Simulation summary

Experimentally, BaTi2O5 (C2) has a static permittivity of 182 (ceramic, 253 K, at 1 MHz). monoclinic BaTi<sub>2</sub>O<sub>5</sub> [#5] was studied in r2SCAN, where its static dielectric constant equals 34.0.
orthorhombic KY<sub>2</sub>CuS<sub>4</sub> [#63] was studied in r2SCAN, where its static dielectric constant equals 13.6.
Within r2SCAN, orthorhombic Ba<sub>4</sub>InSbO<sub>8</sub> [#65] is found to have a static dielectric constant of 18.9.
In the lab, CaCO3 (R-3c) shows a static permittivity of 8 (calcite, 300 K). Within r2SCAN, calcite (CaCO<sub>3</sub>) is found to have a static dielectric constant of 8.4.
Within r2SCAN and r2SCAN+rVV10, rhombohedral ordered Mg<sub>0.5</sub>Zn<sub>0.5</sub>Se [#160] is found to have a static dielectric constant of 8.1.
orthorhombic Ba<sub>3</sub>Te<sub>2</sub>S [#71] was studied in r2SCAN and r2SCAN+rVV10, where its static dielectric constant equals 14.3.
Within r2SCAN and HSE06, orthorhombic CuGa<sub>2</sub>O(SeO<sub>3</sub>)<sub>3</sub> [#53] (remark: has imaginary modes) is found to have a static dielectric constant of 10.3.
Within r2SCAN, monoclinic Ag<sub>4</sub>CdSi<sub>2</sub>S<sub>7</sub> [#9] is found to have a static dielectric constant of 9.5.
Within r2SCAN and r2SCAN+rVV10, rhombohedral ordered Mg<sub>0.2</sub>Cd<sub>0.8</sub>Te [#160] is found to have a static dielectric constant of 9.7.
rhombohedral SrLaAsTe [#160] was studied in r2SCAN and r2SCAN+rVV10, where its static dielectric constant equals 16.9.
Mg30CdZnO32 [P4/mmm] was studied in r2SCAN, where its static dielectric constant equals 10.6.
orthorhombic CoTeO<sub>3</sub> [#62] was studied in r2SCAN+U and HSE06, where its static dielectric constant equals 16.2.
Measurements on PbZr0.75Ti0.25O3 (alloy) find a static permittivity of 380 (ceramic, doped with 1 mol% Nb2O5). Within r2SCAN, monoclinic ordered PbZr<sub>0.75</sub>Ti<sub>0.25</sub>O<sub>3</sub> [#6] is found to have a static dielectric constant of 63.9.
Within r2SCAN, orthorhombic Ba<sub>2</sub>LaInO<sub>5</sub> [#36] is found to have a static dielectric constant of 20.2.
Within r2SCAN, monoclinic Cu<sub>2</sub>Nb<sub>8</sub>O<sub>21</sub> [#12] is found to have a static dielectric constant of 32.0.
monoclinic Y<sub>2</sub>Si<sub>4</sub>CN<sub>6</sub> [#14] was studied in r2SCAN, where its static dielectric constant equals 16.5.